{"compound": "amorphous SiO2 on amorphous InGaZnO4 (model 2)", "system": "In atom (bonded to 5 O at 2.05 to 2.23 Å and 1 F at 2.20 Å; bonded to the added F; 2.6 Å into the amorphous InGaZnO4 from the interface) at an O vacancy with added F (charge +1; 3.5 Å into the amorphous InGaZnO4 from the interface) in a stack", "method": "r2SCAN ΔSCF on HSE06 geometries", "remark": "atoms' shifts narrowly missed their lab check; one small model of the interface", "change in the same atom's In 3d binding energy on introducing the defect [eV]": 0.70}
{"compound": "alpha-Ge", "system": "substitutional sulfur dopant, charge +2, defect conc. 1E20 cm-3, w/o free-carrier scattering", "method": "PBEsol (partly with r2SCAN force constants) + T-matrix and Boltzmann transport", "remark": "the same calculation in r2SCAN missed its lab check on dopants that give free carriers; from a small supercell, whose images affect the defect strongly; the host's gap nearly or wholly closes in this functional; the force constants are rough; sensitive to a small gap between the defect's levels", "mean phonon scattering rate at 0.5 THz due solely to defect-induced IFC changes [ns⁻¹]": 0.027, "mean phonon scattering rate at 1 THz due solely to defect-induced IFC changes [ns⁻¹]": 0.44, "mean phonon scattering rate at 1.5 THz due solely to defect-induced IFC changes [ns⁻¹]": 2.9, "mean phonon scattering rate at 2 THz due solely to defect-induced IFC changes [ns⁻¹]": 24, "mean phonon scattering rate at 3 THz due solely to defect-induced IFC changes [ns⁻¹]": 14, "mean phonon scattering rate at 4 THz due solely to defect-induced IFC changes [ns⁻¹]": 98}
{"compound": "In-Zn-O in the amorphous phase (In:Zn at. ratio 1:2)", "system": "O atom (bonded to 3 In and 1 Zn at 2.07 to 2.31 Å), no defects, quench #5", "method": "r2SCAN with semicore states", "remark": "such values missed their lab check; a learned potential made the glass", "¹⁷O C_Q [MHz]": -2.45}
{"compound": "Ga3AlP4", "space_group": "P-43m", "system": "interstitial Zn, an ordered alloy", "method": "r2SCAN with HSE06 band edges", "remark": "a further charge may be stable; a lower state may be missing; the guest may have taken a host atom's site", "lowest stable net charge [e]": 0.00}
{"compound": "amorphous indium gallium zinc oxide with an atomic ratio of In:Ga:Zn = 1:4:1", "system": "Zn atom (bonded to 4 O at 1.85 to 2.10 Å), no defects, quench #3", "method": "LAK on r2SCAN geometries", "remark": "such values missed their lab check; a learned potential made the glass", "zinc-67 quadrupolar coupling C_Q [MHz]": -34.2}
{"compound": "[Zr(C3H2O4)2(OH)(H2O)2]- (solvent: water)", "system": "pentagonal bipyramidal, singlet, ligand bound by 4 carboxyl O; ligand, in any protonation state: malonate", "method": "ωB97M-V/SMD//B3LYP-D4 with 12 explicit outer waters", "sum of IAO charges on the outer-shell water molecules [e]": -0.17}
{"compound": "Re", "space_group": "P6_3/mmc, No. 194", "method": "DFT (r2SCAN)", "remark": "not checked against measurements", "area-normalised bulk conductance in the ballistic limit ([1-100] direction, 300 K) [×10¹⁵ S/m²]": 1.11}
{"compound": "(-111) surface of monoclinic HfO2, originally clean, then Cl-substituted (O replaced by 2 Cl, 1.5 per nm²)", "system": "recoil ejection of HfCl from the surface, outward-normal kick to the whole HfCl group incl. shared ligands, 6 Hf-O, 1 Hf-Cl and 1 Cl-Hf bonds to the surface, Hf 2.49 Å below the highest atom, 1.31 nm² cell, 0 K, one trajectory, 24.13 eV recoil, departing fragment = kicked atoms plus ligands that stayed on them, minus any that broke away", "method": "r2SCAN molecular dynamics", "restoring force acting on the outgoing fragment, t = 96.6 fs [eV/Å]": 5.14, "restoring force acting on the outgoing fragment, t = 115.99 fs [eV/Å]": 3.19, "restoring force acting on the outgoing fragment, t = 138.43 fs [eV/Å]": 2.36, "restoring force acting on the outgoing fragment, t = 164.83 fs [eV/Å]": 1.25, "restoring force acting on the outgoing fragment, t = 191.07 fs [eV/Å]": -0.39, "restoring force acting on the outgoing fragment, t = 219.35 fs [eV/Å]": 3.01}
{"compound": "rutile SnO2", "space_group": "P42/mnm", "system": "N on O's site next to Sb on Sn's site, charge +1, spin 1/2, about Cs symmetry", "method": "DD-PBE0 on HSE06 geometries", "spin population summed over all N atoms [electrons]": 0.93, "spin population summed over all O atoms [electrons]": 0.09, "spin population summed over all Sb atoms [electrons]": -0.01, "spin population summed over all Sn atoms [electrons]": -0.01}
{"compound": "Au", "space_group": "Fm-3m, No. 225", "system": "vacancy-trapped boron, B coordinated by 5 Au", "method": "RPBE on rescaled r2SCAN geometries", "remark": "not checked against measurements", "binding energy of interstitial boron to the vacancy excluding ZPE (positive for attraction) [eV]": 0.12, "trapping energy of interstitial boron at the vacancy (positive if trapping is favourable, including r2SCAN zero-point energy) [eV]": 0.12}
{"compound": "α-Al2O3", "system": "technetium substitutional on aluminum, charge -1, spin 1/2, about C3 symmetry, nucleus: Tc with 6 O at 2.07 to 2.10 Å, part of the defect and with the most spin", "method": "hybrid DFT (HSE06)", "remark": "transition-metal guests' couplings missed their lab check; the orbital term is left out, and may be large", "principal value of A(⁹⁹Tc) smallest in magnitude [MHz]": -108, "⁹⁹Tc hyperfine A-tensor eigenvalue with the middle absolute value [MHz]": -447, "largest-magnitude principal value of the ⁹⁹Tc hyperfine tensor [MHz]": -447, "core-polarization contribution to the ⁹⁹Tc isotropic hyperfine coupling [MHz]": -69.4}
{"compound": "rearranged form of bare C54-TiSi2(001), after adsorbing 7.7 I per nm²", "system": "reaction I(g) → I(surface), 1.57 nm² cell", "method": "rev-vdW-DF2//r2SCAN+rVV10", "remark": "not checked against measurements; a rebuilt layer, which a real surface needn't reach", "average reaction energy from zero to this coverage [eV]": -2.67}
{"compound": "silicon (001)-2x1 passivated with chlorine except at the sites involved", "system": "reaction Ga(CH3)3(g) → Ga(CH3)2* + CH3* (dissociative adsorption) at the two atoms of one dimer (bare Si and bare Si), 2.36 nm² supercell", "method": "r2SCAN+rVV10", "Δμ⊥ of the cell (outward), products adsorbed relative to the surface before the step [e Å]": 0.35}
{"compound": "fluorine interstitial (F_i) in amorphous In-Ga oxide with In:Ga = 2:1", "system": "fluoride-type F with nearest neighbors Ga and In at 1.98 and 2.26 Å, defect in the -1 state", "method": "DFT (r2SCAN)", "remark": "a learned potential made the glass", "wavenumber of the highest harmonic normal mode of the defect in a frozen host [cm⁻¹]": 356, "AIM charge q(F) of that atom [e]": -0.80}
{"compound": "Ga-Zn-O in the amorphous phase (Ga:Zn at. ratio 1:2)", "system": "O atom (of a hydroxyl; neighbours Zn at 2.03 Å (which has 4 O), Zn at 2.12 Å (4 O), Zn at 2.13 Å (4 O); H at 0.972 Å; 0.97 Å from the defect) at interstitial H (charge +1; as a hydroxyl; nearest metals Zn at 2.5 Å, Zn at 2.5 Å, Zn at 2.5 Å, Zn at 2.9 Å and Ga at 2.9 Å), 1 eV broadening applied, energy calibrant: measured ZnO peak", "method": "LAK with a full core hole on r2SCAN geometries", "remark": "not checked against measurements; a learned potential made the glass", "oxygen K-edge photoabsorption cross section at peak 1 of 3 [Mb]": 1.35, "X-ray absorption cross-section σ at the 2nd of 3 O K-edge peaks [Mb]": 1.11, "oxygen K-edge X-ray absorption cross section at peak 3 of 3 [Mb]": 0.44}
{"compound": "rhodium silicide RhSi", "space_group": "Pnma, No. 62", "system": "vacancy-mediated migration of tantalum, at a Rh lattice site with a paired Rh vacancy, cell axes ordered b < a < c", "method": "optB86b-vdW on r2SCAN geometries", "remark": "not checked against measurements; an upper bound; activation energies built on it missed their lab check", "Em along [010] [eV]": 2.73, "upper bound on the migration barrier within the (001) plane [eV]": 2.93, "upper-bound activation energy for migration in three dimensions [eV]": 3.29, "energy of the highest solute–vacancy exchange transition state above the lowest-energy solute–vacancy pair [eV]": 2.05}